crystal & case & method & remark & result \\
\hline
the reaction CH3CHCH2* → CH2CHCH2* + H* on Si-terminated CoSi2(111) & - & RPBE//rev-vdW-DF2 & not checked against measurements & surface reaction energy ΔE, each adsorbate in its own cell -0.01 eV \\
OH-terminated amorphous HfO2 (6.7 OH nm⁻²) & reaction EtSH → SEt* + H* (by S-H scission; EtSH = ethanethiol), 1.19 nm² cell & r2SCAN+rVV10 & not checked against measurements; one patch of a glass that a learned potential made; other bonds change too & ΔE_rxn (separated reactants → adsorbed products, surface annealed) -0.90 eV \\
step in which adsorbed CH3CH and adsorbed O react to give adsorbed CH2CH and adsorbed OH on Rh(111) & - & RPBE//rev-vdW-DF2 & not checked against measurements & surface reaction energy ΔE, each adsorbate in its own cell 0.42 eV \\
bare Ru(10-10) slab & reaction MoO2Cl2 → MoO2Cl* + Cl*, 0.92 nm² cell & optB88-vdW//r2SCAN+rVV10 & not checked against measurements; its electronic state is in doubt; r2SCAN+rVV10's magnetism here may be an artefact; the path is probably at a poor site & E(adsorbed products) − E(separated reactants) -3.96 eV \\